* In4Se3S in P3m1, neutral Se-on-S antisite, 32-atom cell: r²SCAN+D3(BJ) average outward movement of the atoms coordinating the defect site 0.037 Å, maximum atomic displacement in the host lattice 0.039 Å
* InGaAsSb in P3m1, neutral As vacancy (next to 1 Ga and 3 In), 32-atom cell: PBE average outward movement of the atoms coordinating the defect site -0.275 Å, maximum atomic displacement in the host lattice 0.493 Å
* ordered CdS$_{0.4}$Se$_{0.2}$Te$_{0.4}$ in Cm, #8, neutral Va$_{S}$ (site 1 of 2), 30-site supercell: PBEsol average outward movement of the atoms coordinating the defect site -0.168 Å, maximum atomic displacement in the host lattice 0.773 Å
* YScAl$_{2}$N$_{4}$ in P2/m, #10, neutral Al$_{Sc}$, 32-site supercell: PBEsol average outward movement of the atoms coordinating the defect site -0.072 Å, maximum atomic displacement in the host lattice 0.077 Å